[optB86b-vdW] alpha-GeSe (space group Pnma), Re substituting for Ge, 1 in 16: calculated energy gap between occupied and unoccupied states = 0.000 eV
[r2SCAN50] double perovskite LiLa2MoO6: calculated energy gap between occupied and unoccupied states = 5.208 eV, maximum site-projected spin moment = 0.608 Bohr magnetons
[TPSS] TiOsRuSi (space group F-43m), B_Si center, 1 in 8: calculated energy gap between occupied and unoccupied states = 0.000 eV
[HSE06+D3(BJ)] W3MoS5Te3 (space group Pm), N substituting for S (site 4 of 5), 1 in 10: calculated energy gap between occupied and unoccupied states = 0.000 eV